Computed values

Formula  Case  Method  Remark  Result
bare Mo(110)  F atom (bonded to C; one of 3 alike) of intact adsorbed hexafluorobutadiene, coverage 0.89 per nm²  PBEsol ΔSCF on r2SCAN+rVV10 geometries  its lab check passed, but had no case like this; at best metastable, as a reacted form is lower  binding energy Eb of the fluorine 1s level with respect to the Fermi energy after calibration to one experimental line 686.02 eV
Al₂O₃(0001) (α phase, clean surface)  F atom (bonded to Al of the surface; F-surface Al 1.66 Å) of reacted MoF6 (split into F4Mo (on Al and O) and 2 × F (on Al)), coverage = 0.73/nm2  r2SCAN ΔSCF on r2SCAN+rVV10 geometries  its lab check passed, but had no case like this; other products may be lower  binding energy Eb of the fluorine 1s level with respect to the vacuum level of the surface without adsorbates (calibrated to one measured line) 688.90 eV
clean (110) surface of RuAl  F atom (in C2H6FSi; bonded to Si, and to Ru of the surface) of reacted SiMe3F (split into C2H6FSi (on Ru) and CH3 (on Ru)), coverage = 1.00/nm2  RPBE ΔSCF on r2SCAN+rVV10 geometries  its lab check passed, but had no case like this; other products may be lower  binding energy Eb of the fluorine 1s level with respect to the Fermi energy after calibration to one experimental line 685.04 eV
bare Rh(111)  F atom (bonded to 3 Rh of the surface; one of 2 alike) of reacted F2 (split into 2 × F (on Rh)), coverage 1.01 per nm²  PBEsol ΔSCF on r2SCAN+rVV10 geometries  its lab check passed, but had no case like this; other products may be lower  binding energy Eb of the fluorine 1s level with respect to the Fermi energy after calibration to one experimental line 682.85 eV
clean (110) surface of NiAl  F atom (bonded to C; one of 3 alike) of intact adsorbed CF3, coverage = 1.08/nm2  PBEsol ΔSCF on r2SCAN+rVV10 geometries  its lab check passed, but had no case like this; at best metastable, as a reacted form is lower  binding energy Eb of the fluorine 1s level with respect to the Fermi energy after calibration to one experimental line 686.00 eV
gaseous silicon tetrafluoride (SiF4)  F atom (bonded to Si; one of 4 alike), free molecule  PBEsol ΔSCF on r2SCAN+rVV10 geometries  -  binding energy Eb of the fluorine 1s level with respect to the vacuum level on a scale anchored to one measured peak 694.52 eV; F 1s binding energy shift relative to F bonded to H in gas-phase HF 0.22 eV
amorphous HfO₂ surface with OH at an areal density of 6.7 nm⁻²  F atom (bonded to Hf; accepting an H bond from O) of intact adsorbed HfF4, coverage = 0.84/nm2  PBEsol ΔSCF on r2SCAN+rVV10 geometries  its lab check passed, but had no case like this; one small patch, and a learned potential made the glass  binding energy Eb of the fluorine 1s level with respect to the vacuum level of the surface without adsorbates (calibrated to one measured line) 689.32 eV
amorphous Si3N4 with 4.3 F and 4.3 NH per nm²  surface F atom (bonded to Si; 0.9 Å below the surface's top heavy atom; one of 5 alike)  r2SCAN ΔSCF on r2SCAN+rVV10 geometries  its lab check passed, but had no case like this; one small patch, and a learned potential made the glass; the surface is metastable, as it has a lower form  binding energy Eb of the fluorine 1s level with respect to the vacuum level on a scale anchored to one measured peak 691.57 eV